DFT results

F trapped at a vacancy of Mo in Mo3Si (Pm-3n) (F next to 3 Mo and 3 Si) was studied in r2SCAN+rVV10 on rescaled r2SCAN geometries (remark: not checked against measurements), where its binding energy of interstitial F to the vacancy (positive if they attract, without zero-point energy) equals 3.39 eV and its binding energy of interstitial F to the vacancy (positive if they attract, with zero-point energy from r2SCAN) equals 3.42 eV.

F trapped at a vacancy of Ti in AlN2Ti (No. 141) (F next to 2 Ti and 5 N and 1 Al, one Al atom moved from its own site to a site of Ti) was studied in r2SCAN (remark: not checked against measurements; the lone vacancy reconstructs, with one Al atom moved from its own site to a site of Ti), where its binding energy of interstitial F to the vacancy (positive if they attract, without zero-point energy) equals 1.48 eV and its binding energy of interstitial F to the vacancy (positive if they attract, with zero-point energy) equals 1.47 eV.